Computed values

## Al1 In2 N1 Sb2 (No. 156)
HSE12s results
average DOS within approximately ±0.2 eV of the Fermi level: 0.128 states/eV per atom